Computed values

harmonic transition-state theory on RPBE//rev-vdW-DF2 predicts that CH₃CH(CH₃)OH* dissociating into CH₃CH(CH₂)OH* and H* on Mo (110) precovered with 1.1 methylbenzene per square nanometre (lateral cell area: 1.75 nm²) (remark: any barrier to entering the layer is left out; may be too fast, as any rise to the separated fragments isn't counted) has a common logarithm of the reaction probability per surface collision from the gas phase at 300 °C, layer blocking not included of -12.0.